First-principles data

At the r2SCAN and r2SCAN+rVV10 level, BaThBr6 [Pmma] shows a highest polar longitudinal optical phonon frequency of 182 1/cm.

According to r²SCAN, the bismuth indium sulfide Bi₃In₅S₁₂ [C2/m] has a highest polar longitudinal optical phonon frequency of 339 1/cm.